| formula | symmetry | case | method | remark | formation energy from the elements [eV/atom] |
|---|---|---|---|---|---|
| ordered Mg0.5Zn0.5O | C2 | - | PW91 | - | -2.12 |
| Lu2Zr3Al3 | Amm2 | - | SevenNet-0 (machine-learned potential) | doubtful: it relaxed to a cell whose proportions differ from the given one's by over 8% | -0.22 |
| ordered Sc0.5In0.5N | C2/m | - | PET-OMAD-S (machine-learned potential) | - | -0.91 |
| Sc3C2Br | P-3m1 | - | WC | - | -0.99 |
| AlTaC2 | P63mc | - | LDA | - | 0.02 |
| Ga4Al3P7 | R3m | ordered, space group R3m, 14% unlike pairs | PBE | - | -0.51 |
| CdSnO2 | P4/nmm | - | SevenNet-0 (machine-learned potential) | doubtful: it includes the strain energy of another functional's geometry | -0.99 |
| TiIn | P4/mmm | - | PBE | - | -0.15 |